Computed values

| formula | space group | case | method | remark | result |
|---|---|---|---|---|---|
| Ge3Si2Sn | P21 | Sn_Ge^× (next to 1 Si and 3 Sn), 24-atom cell, from the pure elements | DFT-r2SCAN | - | ΔEf 0.62 eV |
| B6Ba2O12Pb | R-3 | La_Ba, 1 in 4 | DFT-HSE06 | doubtful | cell spin magnetic moment 0.500 μ_B; maximum local spin moment 0.122 μ_B |